First-principles data

At the r²SCAN+rVV10 level, O-adsorbed Ru(101̄0) (θ = 2.2 O/nm², initially adsorbate-free surface) (in-plane supercell area: 0.92 nm2) (remark: from a provisional projection; r2SCAN+rVV10's magnetism here may be an artefact) shows an ICOHP(O-Ru), mean for added O bonded to 3 Ru of -3.33 eV and an average O–Ru ICOBI of added O atoms coordinated to 3 Ru of 0.47.